Simulation summary

When tetragonal CuCd2GaTe4 [I-42m] is calculated with hybrid DFT (HSE06), the calculated E_gap is 1.34 eV. When rhombohedral Rb3LaBr6 [R-3] is calculated with r²SCAN0, the volume per atom is 46.2 Å3/atom. We ran HSE06 with spin-orbit coupling on Na2AuSb [Cmcm] and found that its offset of the smallest direct gap above the band gap from the HSE06 hybrid functional with spin-orbit interaction is 0.07 eV. When Ba3Y2Th3O12 [P-3m1] is calculated with DFT (r2SCAN), the volume per atom is 16.4 Å3/atom.